First-principles data

Ni_4 on single-layer MoSe$_2$, unreacted on the surface / rev-vdW-DF2 (remark: the same calculation in r2SCAN+rVV10 missed its lab check; rests on an intact structure that is metastable against reacting with the surface) / energy of the heaped or upright form less the flat-lying form -0.53 eV